r²SCAN gives Sc3Os2Al (P4/mmm) a reflectance (λ = 450 nm) of 48 %, a reflectance (λ = 550 nm) of 47 %, a reflectance (λ = 633 nm) of 46 % and a reflectance (λ = 650 nm) of 46 %.
r²SCAN predicts that CrFe2 (I4/mmm) has a reflectance (λ = 450 nm) of 55 %, a reflectance (λ = 550 nm) of 53 %, a reflectance (λ = 633 nm) of 52 % and a reflectance (λ = 650 nm) of 52 %.
r²SCAN predicts that LaVSn₃ (No. 194) has a reflectance (λ = 450 nm) of 54 %, a reflectance (λ = 550 nm) of 60 %, a reflectance (λ = 633 nm) of 59 % and a reflectance (λ = 650 nm) of 59 %.
r²SCAN predicts that Sc3MoAl8 (R3m) has a reflectance (λ = 450 nm) of 56 %, a reflectance (λ = 550 nm) of 57 %, a reflectance (λ = 633 nm) of 58 % and a reflectance (λ = 650 nm) of 58 %.